Simulation summary

When a Zn atom (bonded to 4 O and 1 H; to 5 O without the defect; 1.72 Å from the defect) at an O vacancy holding two H (charge 0; as two H on metals; the missing O was bonded to 2 In, 1 Ga and 1 Zn; nearest metals Zn at 2.1 Å, Ga at 2.1 Å, In at 2.2 Å, In at 2.3 Å and In at 3.4 Å) in amorphous In-Ga-Zn-O (In:Ga:Zn = 5:1:3) is calculated with r²SCAN (remark: not checked against measurements; a learned potential made the glass; with the core hole its sign may differ), the initial-state Zn 1s binding-energy shift (relative to its element's mean in the defect-free film) is 0.41 eV and the initial-state Zn 1s binding-energy shift (relative to the same atom without the defect) is 0.40 eV.